Computed values

r2SCAN+rVV10 gives YAsO3 (P21/c) an orientation-averaged dn/dp of 4.95 10⁻³ per GPa, a largest stress-optical coefficient of 7.65 per TPa, a maximum acousto-optic figure of merit M2 for longitudinal waves of 3.49 10⁻¹⁵ s³/kg and a maximum n⁷p²/(ρv) for Brillouin scattering of 255 10⁻⁹ m² s/kg.

PBEsol gives Sc2Hf3BP3 (P63/mcm) a formation energy per atom of -1.16 eV atom⁻¹.

r2SCAN+rVV10 predicts that ScIrSe3 (P21/c) (non-spin-polarized) has a cell volume per atom of 20.5 Å3/atom.

PBEsol gives Li4C4Sb (P21/m) a cell volume per atom of 12.8 Å3/atom.

r2SCAN predicts that Ta2Nb2V7Ge (P-3m1) has a mass density of 9.02 g cm⁻³, an energy above the lowest-energy combination of other phases of 36 meV/atom, an atomization energy per atom of 5.63 eV atom⁻¹ and a density of states at the Fermi energy of 0.88 per eV per atom.

HSE06 gives ZnPbP8 (Cmcm) a calculated smallest direct gap of 0.68 eV.

r2SCAN+rVV10 predicts that the (11-21) surface plane of (SF3)(BF4) (trifluorosulfonium tetrafluoroborate) (P31) (remark: perhaps lowered by a distortion) has a surface energy σ of 0.19 J m⁻².

r2SCAN+rVV10 gives Li3W2O7 (Cmc21) (remark: the magnetic order is undecided) a largest atomic magnetic moment of 0.06 μ_B, a saturation magnetization of 0.03 T, a magnitude of the spin polarisation P at the Fermi energy of 41 % and a lowest energy among non-FM spin configurations, referenced to FM of 1 meV per magnetic atom.

r2SCAN gives BaCaTaN3 (C2/c) a mass density of 6.77 g cm⁻³, an energy above the lowest-energy combination of other phases of -7 meV/atom and an atomization energy per atom of 5.81 eV atom⁻¹.

r2SCAN+rVV10 gives SbSe (Pbcm) a formation energy per atom of -0.21 eV atom⁻¹.

r2SCAN+U predicts that MoO(OH) (P21/m) has a modulus of elasticity in shear of 36 GPa and an E of 96 GPa.

r2SCAN gives La2RhIrB2 (P21) a net spin moment of 0.00 μB per atom.

r2SCAN gives Li2Nb5Pd (Cmmm) a mass density of 7.11 g cm⁻³, an energy above the lowest-energy combination of other phases of 122 meV/atom and a density of states at the Fermi energy of 0.80 per eV per atom.

r2SCAN predicts that Ag2ZnO2 (C2/c) has a cell volume per atom of 16.6 Å3/atom.

r2SCAN gives VSe (vanadium monoselenide) (P63/mmc) a largest atomic magnetic moment of 2.38 μ_B, a saturation magnetization of 0.00 T and a lowest energy among non-FM spin configurations, referenced to FM of -240 meV per magnetic atom.

r2SCAN gives the (101) surface plane of YSi3 (I4/mmm) a surface energy σ of 0.89 J m⁻².